Simulation summary

TaVO5 (Pmc21, #26), neutral O vacancy defect (site 5 of 5), supercell size: 28 atoms | DSH (remark: doubtful) | computed widest gap in the density of states around EF: 3.539 eV
Ti5Pt5Ge3Si2 (R3m) | HSE06 | computed widest gap in the density of states around EF: 1.655 eV | computed energy gap between occupied and unoccupied states: 1.655 eV
AgBC4N4 (P-43m) | DD-r²SCANH | computed widest gap in the density of states around EF: 8.527 eV | computed energy gap between occupied and unoccupied states: 8.527 eV
Hf2GeSiO8 (C2), neutral Hf vacancy (site 2 of 2), 24-atom cell | GGA-PBEsol (remark: doubtful: it relaxed to a cell whose proportions differ from the given one's by over 8%) | computed widest gap in the density of states around EF: 4.707 eV | computed energy gap between occupied and unoccupied states: 0.000 eV